With DFT (r2SCAN), we obtain for Nb3Rh8Pd5 (C2/m) a bulk modulus of 240 GPa.